* hydroxylated (101) surface of α-cristobalite SiO2, 4.9 OH nm⁻², all single silanols, reaction O-GaEt2* → O-GaHEt* + CH2=CH2 (β-hydride elimination; following O-H* + GaEt3 → O-GaEt2* + C2H6; the grafted Ga is bonded to one O and one OH of the surface), slab model with a 1.63 nm² lateral cell: ωB97M-V//r²SCAN+rVV10 with a CCSD(T) cluster correction (remark: not checked against measurements) barrier height 2.21 eV, barrier for the back reaction of the adsorbed products 0.87 eV
* the gas-phase reaction ZnCl(Me-amd) → ZnCl + Me-amd, Me-amd: N,N'-dimethylacetamidinato: PBE0-D3(BJ) closest Zn···N distance to the leaving ligand in the undissociated reactant 1.993 Å, longest Zn-N(leaving ligand) distance in the reactant geometry 1.998 Å, sum of Wiberg-Mayer bond orders to the leaving ligand 0.53, total Bader charge of the departing ligand in the reactant complex -0.54 e, non-ZPE-corrected dissociation energy to fragments in their unrelaxed geometries 381 kJ/mol
* the gas-phase dissociation WH2Cl2 → WH2Cl + Cl: B2GP-PLYP-D3(BJ)//ωB97X-D3(BJ) (remark: not checked against measurements) bond dissociation energy (BDE) at 0 K 4.52 eV
* orthorhombic PtSi (Pnma), slip on (010) with slip vector [001], glide-plane interlayer distance 1.80 Å, b the shortest and c the longest cell axis: RPBE on r²SCAN geometries (remark: not checked against measurements) γ_us (normal relaxation only) 1424 mJ/m²
* the 180° domain wall on (010) in polar orthorhombic (Pca21) Zr0.821Ti0.179O2, with the tetragonal pattern reversed and the polar layers in register, which is locally Pbca, one random arrangement of 168 sites: PBEsol on r²SCAN+rVV10 geometries (remark: not checked against measurements) domain-wall energy 14 mJ/m², mean barrier for the wall to move one step, held flat (with oxygen crossing the cation plane) 188 mJ/m²
* Pd single atom + 2 V_Se2 (adjacent columns) in free-standing 1H-MoSe2 monolayer: rev-vdW-DF2 on r²SCAN+rVV10 geometries (remark: not checked against measurements; leaving the opening costs more) E_b for penetration through the sheet, from the landing site 0.21 eV
* second transition state in the aqueous cleavage of the Si-N bond of Si(OH)3-NHSiH3 (a cluster model of silicon nitride) by H3PO4 with H3O⁺, 3 further explicit waters, etchant at 1 mol/L, its parts already together, associative path; at this point: Si-N breaks: ωB97M-V/SMD//B3LYP-D4 Wiberg bond order between the central Si and the leaving N 0.17, central Si atomic charge (IAO) 1.91 e, net atomic charge of the leaving N from IAO population analysis -0.99 e
* GaN(10-10), with one NH2 on each top Ga and one H on each top N, etch step *Ga + *NH2 + HF(g) → *Ga-F + NH3(g) (HF turning NH2 into NH3), 0.99 nm² cell: r²SCAN+rVV10 (remark: the saddle covers only a later part of the step; so low a frequency is only rough) lower limit of the transition-state imaginary vibrational frequency 151 1/cm
* interfacial O in a coherent heterostructure of Cu(111) and two h-BN layers, one solute atom per 0.66 nm², with BN strained 0.7% and 0.7% to fit a 1:1 surface-cell match at 0° rotation: RPBE+D4 (remark: not checked against measurements; an idealized interface, with no sites tried inside the BN) E_seg at the most stable segregation site, relative to an interstitial site in bulk Cu (negative if bound) -2.40 eV
* otherwise hydrogen-covered (0001) face of 4H-SiC with bilayer steps, reaction SiCl2(g) + CH3* → CH2(SiHCl2)* (insertion in a surface bond) at a surface C atom at a step's edge, H on an adjacent C, 2.62 nm² surface cell: RPBE//r²SCAN+rVV10 (remark: not checked against measurements) E_a (relative to the adsorbed state) 2.08 eV, apparent activation energy (TS relative to the separated reactants) 2.17 eV, backward reaction barrier 2.88 eV, energetic span δE, max(E_j − E_i) with state j after state i 2.17 eV
* decomposition of the SiCl adsorbate to Cl and Si adatoms on ruthenium (0001): optB88-vdW//rev-vdW-DF2 (remark: not checked against measurements) reaction energy with each species adsorbed separately -0.31 eV
* the reaction NH3* + O* → NH2* + OH* on Mo(110) precovered with 10.7 O per nm², 1.12 nm² cell: harmonic transition-state theory on r²SCAN+rVV10//rev-vdW-DF2 (remark: the same calculation in rev-vdW-DF2 missed its lab check on clean surfaces' barriers; the layer has a lower arrangement that the search missed; the layer rearranges into a higher form than its reference, and a lower one may exist) log10 of the forward rate constant in s⁻¹ at 200 °C, per site at unit coverages 0.8, log10 of the forward rate constant in s⁻¹ at 300 °C, per site at unit coverages 2.9, log10 of the forward rate constant in s⁻¹ at 400 °C, per site at unit coverages 4.3, log10 of the reverse rate constant in s⁻¹ at 300 °C, per site at unit coverages 4.5
* orthorhombic MoP2 (Cmc21), relaxed using the r2SCAN functional, a the shortest axis and b the longest: r²SCAN + spin-orbit coupling G/A (ballistic) across (001) 0.184 ×10¹⁵ S/m², G/A (ballistic) across (100) 0.165 ×10¹⁵ S/m², G/A (ballistic) across (010) 0.0917 ×10¹⁵ S/m², G/A (ballistic) across (110) 0.162 ×10¹⁵ S/m², G/A (ballistic) across (101) 0.168 ×10¹⁵ S/m², G/A (ballistic) across (011) 0.178 ×10¹⁵ S/m²
* wurtzite-type AlN with zinc substituted on 8.33% and hafnium on 8.33% of the cation sites, (0001) film, biaxial strain ε = +1%, one quasi-random cation arrangement in an Al40Zn4Hf4N48 cell: r²SCAN+rVV10 average Bader charge of Al 2.50 e, average Bader charge of Zn 1.09 e, average Bader charge of Hf 2.34 e, average Bader charge of N -2.37 e
* non-crystalline In–Ga–Zn oxide with [In]:[Ga]:[Zn] = 1:4:1, O atom (bonded to 2 Ga and 1 Zn at 1.85 to 1.94 Å), undefected host, quenched structure no. 2: LAK on r²SCAN geometries (remark: such values missed their lab check; a learned potential made the glass) NQCC C_Q for ¹⁷O 3.93 MHz
* Σ5 (210)[001] symmetric tilt grain boundary in rutile SnO2: DFT (PBEsol) (remark: not checked against measurements; may depend on the cell's size) specific grain boundary energy 1.253 J/m2
* bare W(110), reaction MoF6 → MoF6* (between the inhibitors) at a full inhibitor layer of pyridine (bound by pyridine → C5H4N* + ½ H2; 4.7 per nm²), less one molecule per cell,, 1.48 nm² cell, gas at 10 Pa: transition-state theory on rev-vdW-DF2//r²SCAN+rVV10 (remark: not checked against measurements; from a constrained structure, not a true saddle; other bonds change too; the adsorbed precursor is ionized, so this holds only at about one per cell; the inhibitors move aside, over an unknown barrier; the top may be a constrained point on the way into the layer; with estimated vibrations) log10 of the site-normalized net reaction rate in s⁻¹ at 250 °C, with competing channels neglected 4.1, log10 of the site-normalized net reaction rate in s⁻¹ at 400 °C, with competing channels neglected 3.4, log10 of the site-normalized net reaction rate in s⁻¹ at 550 °C, with competing channels neglected 1.9
* heavily bismuth-doped 3C-SiC (F-43m) with 1.56% carbon-site substitution (7.6×10²⁰ cm⁻³), periodically repeated neutral dopants, lattice constants fixed at the undoped r2SCAN values, no SOC: TASK on r²SCAN geometries (remark: not checked against measurements) shift of the lowest split CBM level upon doping -0.452 eV, unfolded spectral weight of the lowest component of the split conduction band minimum 31 %, ΔE_C on doping, 2nd-lowest sublevel of the split edge 0.056 eV, spectral weight of the second-lowest sublevel of the split CBM 65 %
* hydrogenated amorphous silicon nitride (a-SiN:H, 20 at.% H, Si44N62H26 supercell), reaction Si-H + H2 → Si-H + H2 of one molecule with one Si-H bond, at one 1.49 Å bond picked for a low transition state, with the attacked Si bonded to 1 H and 3 N, and the leaving H to 1 Si, at the transition state: r²SCAN+rVV10 (remark: the glass is a bond-switching model; other bonds change too) imaginary frequency ν‡ with the rest of the glass network frozen 1166 1/cm, Si···H separation of the attacked centre and the leaving atom 1.75 Å, Si–H attack distance (target atom to the attacking atom of the molecule) 1.68 Å, attacking hydrogen–transferred hydrogen separation 1.16 Å, H–H distance between the leaving and transferred atoms 0.98 Å
* HF-exposed hydroxylated wurtzite ZnO(0001) surface (initially 5.6 bridging OH per nm², 5.5 HF per nm² adsorbed), periodic surface cell, 1.08 nm² in area: r²SCAN+rVV10 (remark: a rebuilt layer, which a real surface needn't reach; from a provisional projection; the polar slab has an unscreened field) average Zn-O back-bond ICOHP before surface modification (bonds that stay intact, surface Zn that receives 1 added F) -2.01 eV, mean ICOHP of the intact Zn–O back bonds after modification, for surface Zn bonded to 1 added F -2.02 eV
* orthorhombic Hf0.5Zr0.5O2(100) on amorphous SiO2, O atom (bonded to 2 Zr at 2.01 to 2.20 Å and 1 Hf at 2.11 Å; 3.0 Å from the defect's centre; 1.8 Å into the orthorhombic Hf0.5Zr0.5O2 from the interface) at an O vacancy (charge -1; spin moment 1 μB; 0.3 Å into the orthorhombic Hf0.5Zr0.5O2 from the interface) in a stack: PBEsol ΔSCF on HSE06 geometries (remark: atoms' shifts narrowly missed their lab check; one small model of the interface; the alloy is an ordered stand-in) O 1s binding-energy shift excluding final-state screening, vs. the same atom with no defect -0.13 eV, contribution of final-state screening to the oxygen 1s XPS shift compared with the same atom without the defect -0.06 eV
* electron-attachment-induced fragmentation of vapor-phase SiCl2(NH2) into SiCl(NH2)⁻ and neutral Cl: r²SCAN-D4//ωB97X-D3(BJ) (remark: not checked against measurements) thermochemical onset at 0 K 2.68 eV
* gas-phase reaction HfCp(NH2)3 → HfCp(NH2)2 + NH2: a collision-limit estimate on ωB97M-V//PBE0-D3(BJ) (remark: not checked against measurements) upper limit of log10 k∞ (k∞ in s⁻¹) at 200 °C -28.4, upper limit of log10 k∞ (k∞ in s⁻¹) at 300 °C -20.3, upper limit of log10 k∞ (k∞ in s⁻¹) at 400 °C -14.6
* boron-doped amorphous silica (4 B per 15 Si, Si30B8O72 supercell), across 5 models of 110 atoms each: r²SCAN on r²SCAN+rVV10 geometries (remark: the glass is a bond-switching model) calculated E_g at Γ (median, tail states counted) 6.35 eV
* the gas-phase dissociative electron attachment e⁻ + ZrH2Cl2 → ZrHCl2⁻ + H: B2GP-PLYP-D3(BJ)//ωB97X-D3(BJ) (remark: not checked against measurements; a ground state's spin is unsure) thermochemical onset at 0 K 1.70 eV
* low-density a-InGaZnO4 (ρ = 5.24 g/cm³), 24 Ga atoms, undefected host, quenched structure no. 8: r2SCAN meta-GGA (remark: such values missed their lab check; a learned potential made the glass) site-averaged absolute value of C_Q for ⁷¹Ga (all Ga sites) 13.9 MHz, ⟨abs(C_Q)⟩ of ⁷¹Ga over the 23 sites with 4 Ga–O bonds each 14.1 MHz
* wurtzite AlN with Zn on 8.33% of the cation sites and Sn on 8.33% of the cation sites, stress-free, one quasi-random Al40Zn4Sn4N48 cell, single domain: r2SCAN meta-GGA (remark: not checked against measurements) piezoelectric stress constant e33 1.51 C/m², piezoelectric stress constant e31 -0.60 C/m², piezoelectric stress constant e15 -0.34 C/m², piezoelectric modulus e31,f of a laterally clamped film -1.05 C/m²
* polar orthorhombic (Pca21) Hf0.5Zr0.5O2 with Y on 6.25% of the cation sites and compensating vacancies on 1.56% of the O sites, (001) film at -2% biaxial strain, one quasi-random Hf15Zr15Y2O63 cell, uniform polarization reversal through the tetragonal structure: r2SCAN meta-GGA (remark: not checked against measurements) transition-state energy for polarization switching, relative to the initial polar state 45.4 meV per formula unit, energy offset of the reversed-polarization state from the starting state, without dopant migration 18.3 meV per formula unit, spontaneous polarisation along c, taken as half the switched charge 52.8 μC cm⁻²
* 2H-MoSe2 (P63/mmc) with Ta on 2% of the Mo sites (3.2×10²⁰ cm⁻³), bulk layered crystal, periodic array of neutral dopants, at the undoped r2SCAN+rVV10 lattice, no spin-orbit coupling: LAK on r²SCAN+rVV10 geometries (remark: not checked against measurements) energy of the conduction valley at 0.25 of the way from K to H relative to the band edge (undoped host) 0.172 eV, change on doping in the energy of the conduction valley at 0.25 of the way from K to H relative to the band edge 0.004 eV, depth of the valence valley at K below the valence band edge (undoped host) 0.315 eV, change on doping in the depth of the valence valley at K below the valence band edge -0.036 eV
* non-crystalline In-Zn oxide of metal composition In:Zn = 2:1, In atom (bonded to 5 O; 3.51 Å from the defect) at an O vacancy (charge +2; the missing O was bonded to 3 In; nearest metals In at 2.1 Å, In at 2.6 Å, In at 3.4 Å, In at 3.5 Å and In at 3.5 Å): HSE06 on r²SCAN geometries (remark: such values missed their lab check, which had only other elements; a learned potential made the glass) ¹¹⁵In quadrupolar coupling constant C_Q 194 MHz
* the gas-phase dissociative ionization e⁻ + tBuCOOH → CH3C(CH2)(CH3)C(O)OH + H⁺ + 2 e⁻, parent molecule: pivalic acid: r²SCAN-D4//ωB97X-D3(BJ) thermochemical onset at 0 K 17.71 eV
* single Ag adatom on free-standing monolayer h-BN with one B monovacancy under 2% biaxial tensile strain: r²SCAN+rVV10 (remark: not checked against measurements; assumes that the spin changes freely; leaving the opening costs more) E_b for penetration through the sheet, from the landing site 1.21 eV